Sn-doped BaTiO3 perovskite (2 Sn replacing Ti per 8 f.u.), single quasirandom atomic arrangement, relaxed to σ_ij = 0 by r2SCAN+rVV10 (remark: not checked against measurements) => energy relative to 0.75 perovskite BaTiO3 + 0.25 perovskite BaSnO3 -4.0 meV per formula unit